Computed values

Compound  Space group  Theory  Result
GaCd2AgO4  Pmn21  r²SCAN  wavenumber of the lowest-lying optical phonon at the Brillouin zone centre (negative if imaginary) 40.91 cm^-1
AuBa  P63/mmc  r²SCAN  ρ_c (phonon-limited, 300 K) 15.48 μΩ·cm